Compound & Space group & Case & Functional & E$_{vac}$ − E$_{CBM}$ [eV] \\
\hline
AsP & - & 2D sheet & TASK & 3.4 \\
scheelite-type YVO$_4$ & - & (101) surface plane, 13.7 Å thick layer & N12 & 2.9 \\
AcFBrI & - & Cl substituting for F in a sheet, 1 in 9 & HSE06 & 2.7 \\
SrYSe2F & P4/nmm & (100) surface, 6.1 Å film & HSE06 & 4.8 \\
ordered Cd$_{0.75}$Hg$_{0.25}$O & Pmn2$_1$, orthorhombic & (010) surface plane, 12.7 Å thick layer & LDA & 6.0 \\
Br2 Cl4 K2 Ru1 & I4/mmm & (100) face, 10.4 Å thick film & r2SCAN & 5.9 \\
In$_2$SbBi & I$\bar{4}$2d, tetragonal & (110) surface plane, 9.4 Å thick layer & HSE06 & 3.7 \\
Pb$_2$Sn$_2$HgS$_5$ & Cm, monoclinic & (010) surface plane, 6.2 Å thick layer & HISS+SOC & 4.2 \\